compound	space group	case	functional	remark	result
hafnium zirconate (HfZrO4)	P2_1, monoclinic	Be dopant on a Zr site (Be_Zr), alloy with an ordered atomic arrangement	r²SCAN	this charge state isn't settled	beryllium Bader net charge at a total defect charge of +3 1.77 e; beryllium Bader net charge at a total defect charge of +2 1.77 e; beryllium Bader net charge at a total defect charge of 0 1.78 e; beryllium Bader net charge at a total defect charge of -2 1.76 e
calcium difluoride (CaF2)	Fm-3m, cubic	Be dopant on a Ca site (Be_Ca)	r²SCAN	-	beryllium Bader net charge at a total defect charge of 0 1.79 e; beryllium Bader net charge at a total defect charge of -2 0.42 e